First-principles data

Crystal; Space group; Method; Result
orthorhombic perovskite EuRhO3; -; GGA-PBE; "theoretical density 8.28 g/cm³; energy relative to competing phases -4 meV atom⁻¹; cohesive energy per atom 5.25 eV atom⁻¹; N(E_F) 1.52 per eV per atom"
Y2Cu3O6; C2/m; r²SCAN; "theoretical density 5.70 g/cm³; cohesive energy per atom 5.42 eV atom⁻¹"